DFT results

Task: estimate the DFT (PBEsol) result for the (100) facet of tetragonal RhIr2Fe in I4/mmm (7.6 Å thick).
Answer: specific surface energy 3.11 J m⁻²

Q: What does DFT (LDA) give for the (010) facet of orthorhombic Ir5Ta in Cmmm (17.4 Å thick)?
A: The electron work function is 4.67 eV.